First-principles data

compound & symmetry & system & method & result \\
\hline
full-Heusler FeCo$_2$Ge & - & -0.8% [111] uniaxial strain & MACE-MPA-0 (machine-learned potential) & strain energy 0.829 meV atom⁻¹; applied uniaxial stress (σ > 0 for tension) -2.851 GPa \\
ScInS2 & P63/mmc & -1.5% biaxial strain in the (0001) plane & PBEsol+D3(BJ)-ATM & strain energy 3.511 meV atom⁻¹; average in-plane stress (σ$_{xx}$ + σ$_{yy}$)/2 (tensile > 0) -1.860 GPa \\
LaLuNb2O8 & Cm & +2% biaxial strain in the (001) plane, other dimensions held & r2SCAN & strain energy 9.736 meV atom⁻¹; average in-plane stress (σ$_{xx}$ + σ$_{yy}$)/2 (tensile > 0) 5.548 GPa \\
wurtzite ZnO & P63mc & +1.6% biaxial strain in the (11-20) plane, other dimensions held & PET-OMAD-S (machine-learned potential) & strain energy 5.693 meV atom⁻¹; average in-plane stress (σ$_{xx}$ + σ$_{yy}$)/2 (tensile > 0) 4.709 GPa \\
YSc$_2$InN$_4$ & I$\bar{4}$m2 & biaxially strained by -0.8% in the (001) plane & PBEsol & strain energy 2.013 meV atom⁻¹; average in-plane stress (σ$_{xx}$ + σ$_{yy}$)/2 (tensile > 0) -3.137 GPa \\
Fe2Si & P-3m1 & +0.5% biaxial strain in the (0001) plane & SevenNet-l3i5 (machine-learned potential) & strain energy 0.797 meV atom⁻¹; average in-plane stress (σ$_{xx}$ + σ$_{yy}$)/2 (tensile > 0) 2.372 GPa \\
MgCd$_3$Hg$_2$S$_6$ & P3m1 & +1.6% [11$\bar{2}$0] uniaxial strain, lateral dimensions fixed & r2SCAN & strain energy 1.662 meV atom⁻¹; applied uniaxial stress (σ > 0 for tension) 1.307 GPa \\
KIrS$_2$ & R3m & +3% [0001] uniaxial strain, lateral dimensions fixed & PBEsol & strain energy 4.638 meV atom⁻¹; applied uniaxial stress (σ > 0 for tension) 2.703 GPa \\